{"compound": "MgNiF5", "space_group": "No. 15", "system": "neutral O interstitial, 28-atom supercell, elemental reference states", "method": "DFT (PBEsol)", "remark": "not the ground state", "E_form [eV]": 2.10}
{"compound": "Au3CuIn2Sn6", "space_group": "No. 164", "method": "HSE06 hybrid DFT", "computed band-gap energy [eV]": 0.00}
{"compound": "SrMg2O3", "space_group": "Immm", "method": "DFT (PBEsol)", "average volume per atom [Å^3/atom]": 12.2}
{"compound": "In4NP3", "system": "film, in (11-20) orientation,, thickness ~10 Å, Sb replacing the outermost P atoms", "method": "vdW-DF3-opt1", "computed band-gap energy [eV]": 0.51}
{"compound": "TmZnSn2", "space_group": "No. 129", "method": "WC", "net magnetization [μB per atom]": 0.30}
{"compound": "In5AlN5As", "space_group": "P1", "system": "neutral In vacancy (site 3 of 5), 24-atom cell, from the pure elements", "method": "MACE-MPA-0 (machine-learned potential)", "E_form [eV]": 3.77}
{"compound": "HfRuCoAl", "space_group": "F-43m", "system": "Ga substituting for Al, 1 in 8", "method": "DFT (PBEsol)", "N(E) within ~0.4 eV of E_F [states/eV per atom]": 0.240}
{"compound": "La2Cu2GeSn", "space_group": "No. 187", "method": "r2SCAN+SOC", "N(E) within ~0.4 eV of E_F [states/eV per atom]": 0.430}
{"compound": "Ga7P3As2Sb2", "space_group": "No. 1", "system": "neutral vacant Sb site (site 1 of 2), 28 atoms per supercell", "method": "HSE06 hybrid DFT", "computed maximum gap around the Fermi energy [eV]": 0.227, "computed ε(lowest unoccupied) − ε(highest occupied) [eV]": 0.000}
{"compound": "RhPd3As8(0001)", "space_group": "No. 148", "system": "6.9-Å-thick slab", "method": "r2SCAN meta-GGA", "mean nearest-neighbour distance [angstrom]": 2.492}
{"compound": "In2Al3N5", "space_group": "C2", "system": "neutral N vacancy (next to 2 Al and 2 In), 30-atom cell, from the pure elements", "method": "PET-OMAD-S (machine-learned potential)", "E_form [eV]": 2.51}
{"compound": "Sc4C2SSe", "space_group": "No. 187", "system": "N incorporated on the C sublattice, sublattice concentration 1/8", "method": "HISS", "N(E) within ~0.4 eV of E_F [states/eV per atom]": 0.120}
{"compound": "W2SSe3", "space_group": "Pmm2", "system": "Sb substituting for Se (site 1 of 3), 1 in 12", "method": "DFT-LDA", "remark": "doubtful", "total magnetic moment per cell [Bohr magnetons]": 0.010, "largest atomic spin magnetic moment [Bohr magnetons]": 0.002}
{"compound": "RbHgBiBr6(11-20)", "space_group": "No. 149", "system": "11.0-Å-thick slab", "method": "r2SCAN+SOC", "remark": "doubtful: it includes the strain energy of another functional's geometry", "E_surf [J/m^2]": 0.09}
{"compound": "Sn4Cd4S4Te3Se", "space_group": "No. 42", "method": "r2SCAN meta-GGA", "remark": "doubtful: the cell and its end members may not have kept one structure", "energy of mixing ΔE_mix (reference states: SnCdSSe and SnCdSTe, both in space group Pmmn) [meV atom⁻¹]": 0.029}
{"compound": "Y6BiSe5(010)", "space_group": "No. 12", "system": "12.3-Å-thick slab", "method": "PET-OMat-S (machine-learned potential)", "E_surf [J/m^2]": 0.72}
{"compound": "TiW2", "space_group": "I4/mmm", "system": "(001) surface, 9.5 Å film", "method": "r2SCAN+SOC", "E_surf [J/m^2]": 4.62}
{"compound": "Mg3Pb4S3Se4", "space_group": "No. 160", "system": "neutral vacant Pb site (site 1 of 4), 42 atoms per supercell", "method": "HSE06 hybrid DFT", "computed maximum gap around the Fermi energy [eV]": 1.011, "computed ε(lowest unoccupied) − ε(highest occupied) [eV]": 0.000}
{"compound": "Au7Cu2(10-10)", "space_group": "No. 189", "system": "13.3-Å-thick slab", "method": "BEEF-vdW", "N(E) within ~0.2 eV of E_F [states/eV per atom]": 0.268}
{"compound": "CaPtN", "space_group": "No. 131", "method": "r2SCAN meta-GGA", "lattice parameter a [angstrom]": 3.780, "cell parameter along the c axis [angstrom]": 7.052}
{"compound": "chalcopyrite AgInTe2", "system": "Lu incorporated on the Ag sublattice, sublattice concentration 1/8", "method": "r2SCAN+SOC", "substitution energy E_sub [eV]": -0.45}
{"compound": "Co2Pd2Ni(11-20)", "space_group": "No. 160", "system": "3.9-Å-thick slab", "method": "HSE06 hybrid DFT", "remark": "doubtful: the run may have ended in a false, metastable or unconverged electronic or spin state", "net magnetization [μB per atom]": 1.13}
{"compound": "Ba2PdO3(001)", "space_group": "No. 71", "system": "13.2-Å-thick slab", "method": "DFT-LDA", "work function Φ [eV]": 2.59}
{"compound": "wurtzite MgTe", "system": "Si incorporated on the Te sublattice, sublattice concentration 1/18", "method": "HSE06 hybrid DFT", "remark": "doubtful: the run may have ended in a false, metastable or unconverged electronic or spin state", "computed maximum gap around the Fermi energy [eV]": 1.396, "computed ε(lowest unoccupied) − ε(highest occupied) [eV]": 0.000, "experimental value": "undoped MgTe (β, wurtzite, P63mc): band gap 3.49 eV (direct)"}